GGA-PBEsol predicts that NiAs-type scandium monotelluride (shear strain of +2.25% between the [1-100] and [11-20] directions) has a calculated bandgap of 0.00 eV.